Simulation summary

hexagonal GaVZn (space group P63/mmc), at 6 GPa
functional: HSE06 hybrid DFT
density of states within about 0.2 eV of the Fermi level: 0.402 states/eV per atom
spin polarisation near the Fermi level: -34.24 %
largest spin moment on one atom: 2.172 μB

trigonal Hf2NbSe3Te3 (space group P3m1), +2% biaxial strain in the (0001) plane
functional: DFT-LDA
density of states within about 0.2 eV of the Fermi level: 0.457 states/eV per atom

tetragonal Al3CoMn2 (space group P4/mmm), -1.5% biaxial strain in the (001) plane
functional: DFT (PBEsol)
density of states within about 0.2 eV of the Fermi level: 0.449 states/eV per atom
spin polarisation near the Fermi level: -25.07 %
largest spin moment on one atom: 2.264 μB
magnetocrystalline anisotropy (positive for an easy axis): 0.105 meV/atom
magnetocrystalline anisotropy per volume (positive for an easy axis): 1.391 MJ/m³
orbital moment of the most magnetic element: 0.027 μB

hexagonal O3RuSr (space group P63mc), at 20 GPa
functional: WC
density of states within about 0.2 eV of the Fermi level: 0.663 states/eV per atom

tetragonal CoMo2Rh (space group P4/mmm)
functional: HSEsol
density of states within about 0.2 eV of the Fermi level: 0.397 states/eV per atom
mean Fermi velocity: 8.528 10⁵ m/s

rhombohedral Cu3PtRh3 (space group R3m), on the lattice of Co3PtCu3
functional: MS1
density of states within about 0.2 eV of the Fermi level: 1.094 states/eV per atom

tetragonal B2Fe2N3Y3 (space group I4/mmm), spins ferromagnetic
functional: r2SCAN meta-GGA
density of states within about 0.2 eV of the Fermi level: 0.285 states/eV per atom
spin polarisation near the Fermi level: 0.13 %
largest spin moment on one atom: 1.871 μB

HfBi2Sb (space group Cmc21)
functional: r2SCAN meta-GGA
density of states within about 0.2 eV of the Fermi level: 0.437 states/eV per atom
shear modulus (Hill average): 35.11 GPa
Young's modulus (Hill average): 90.22 GPa
Poisson's ratio (Hill average): 0.285
longitudinal speed of sound in a polycrystal: 3.241 km/s
transverse speed of sound in a polycrystal: 1.778 km/s

cubic MoNiTi2 (space group Fm-3m)
functional: rSCAN
density of states within about 0.2 eV of the Fermi level: 0.487 states/eV per atom
mean Fermi velocity: 3.497 10⁵ m/s

trigonal Cu7Pd2 (space group P-31m), on the lattice of Ni7Pd2
functional: r2SCAN meta-GGA
density of states within about 0.2 eV of the Fermi level: 0.326 states/eV per atom

Fe6IrAl (space group R-3m)
functional: PBEsol+SOC
density of states within about 0.2 eV of the Fermi level: 0.802 states/eV per atom
largest spin moment on one atom: 2.521 μB
largest orbital moment on one atom, in size: 0.118 μB

tetragonal Ag8V (space group I4/mmm)
functional: rSCAN
density of states within about 0.2 eV of the Fermi level: 0.494 states/eV per atom
spin polarisation near the Fermi level: 36.52 %
largest spin moment on one atom: 2.742 μB

rhombohedral CaPb2 (space group R-3m)
functional: HSE06 hybrid DFT
density of states within about 0.2 eV of the Fermi level: 0.159 states/eV per atom
mean Fermi velocity: 5.347 10⁵ m/s

trigonal SiSnTe3 (space group P-31m), +1.5% biaxial strain in the (0001) plane
functional: optB88-vdW
density of states within about 0.2 eV of the Fermi level: 0.462 states/eV per atom

tetragonal As3Pd4Sr2 (space group I-4m2), +1% biaxial strain in the (001) plane, other dimensions held
functional: r2SCAN meta-GGA
density of states within about 0.2 eV of the Fermi level: 0.385 states/eV per atom
energy relative to the unstrained cell: 2.359 meV/atom
mean in-plane stress, positive in tension: 1.917 GPa

trigonal Cu2LaLiNi2 (space group P-3m1), +1% biaxial strain in the (10-10) plane
functional: N12
density of states within about 0.2 eV of the Fermi level: 0.493 states/eV per atom
energy relative to the unstrained cell: 0.898 meV/atom
mean in-plane stress, positive in tension: 0.959 GPa

YSc2Pd3 (space group P4/mmm), +1.6% biaxial strain in the (001) plane, other dimensions held
functional: r2SCAN meta-GGA
density of states within about 0.2 eV of the Fermi level: 0.618 states/eV per atom
mean in-plane stress, positive in tension: 3.776 GPa

rhombohedral CNTiZr (space group R3m), -2.4% uniaxial strain along [1-100]
functional: AM05
density of states within about 0.2 eV of the Fermi level: 0.307 states/eV per atom
mean Fermi velocity: 6.525 10⁵ m/s

tetragonal Fe4Ti3V (space group P4/mmm)
functional: WC
density of states within about 0.2 eV of the Fermi level: 0.837 states/eV per atom

tetragonal AuMn2RuSb2 (space group P-4m2), +1% uniaxial strain along [110]
functional: r2SCAN meta-GGA
density of states within about 0.2 eV of the Fermi level: 0.530 states/eV per atom
spin polarisation near the Fermi level: 17.91 %
largest spin moment on one atom: 4.060 μB
energy relative to the unstrained cell: 0.366 meV/atom
uniaxial stress, positive in tension: 0.602 GPa

trigonal CoRu7Ta2 (space group P3m1)
functional: HSEsol
density of states within about 0.2 eV of the Fermi level: 0.602 states/eV per atom
spin polarisation near the Fermi level: -4.22 %
largest spin moment on one atom: 2.129 μB

C15 Co2Nb, +3% uniaxial strain along [001], other dimensions held
functional: r2SCAN meta-GGA
density of states within about 0.2 eV of the Fermi level: 1.541 states/eV per atom
energy relative to the unstrained cell: 12.64 meV/atom
uniaxial stress, positive in tension: 10.74 GPa

Sc2Ru3Co (space group R-3m), +1% uniaxial strain along [0001]
functional: WC
density of states within about 0.2 eV of the Fermi level: 0.915 states/eV per atom
spin polarisation near the Fermi level: -23.55 %
largest spin moment on one atom: 0.558 μB

cubic Ag2Br6Ir (space group Fm-3m), on the lattice of K2IrBr6
functional: r2SCAN meta-GGA
density of states within about 0.2 eV of the Fermi level: 0.808 states/eV per atom